Simulation summary

Formula & System & Theory & Remark & Infrared intensity (per cell, field normal to the surface) [km/mol] \\
\hline
α-cristobalite SiO$_{2}$(101) slab bearing 4.9 single silanols (≡Si-OH) per square nanometer of surface & band of the skeletal bend at N bonded to two C and Hf (mixed with the skeletal bend at Hf bonded to three N and two O; the lower in wavenumber of 2 such; 2 modes per cell) at the reacting site after the step O-H* + Hf(NEtMe)4 → O-Hf(NEtMe)3* + HNEtMe, 1.6 nm² supercell & rev-vdW-DF2 & not checked against measurements; the product may have lower forms; less sure, as it couples to atoms that were held & 16 \\
bare Si(100), with buckled dimers (p(2×2)) & band of the symmetric C-H stretch of CH3 bonded to N (2 modes per cell) at the reacting site after the step SiMe3(NMe2) → SiMe3* + NMe2*, 1.2 nm² cell & DFT-PBEsol & not checked against measurements; the product may have lower forms & 19 \\